DFT results

Crystal	Space group	System	Theory	Result
Pt<sub>5</sub>Fe	No. 12	-1% biaxial strain in the (100) plane	PET-OMat-S (machine-learned potential)	ΔE vs. the undeformed cell 2.151 meV per atom; half-trace of the in-plane stress tensor (compression negative) -2.340 GPa
TaLaSrBaO<sub>6</sub>	No. 8	+3% uniaxial strain along [001], other dimensions held	MACE-MPA-0 (machine-learned potential)	ΔE vs. the undeformed cell 9.105 meV per atom; σ<sub>uniaxial</sub> (tensile > 0) 5.846 GPa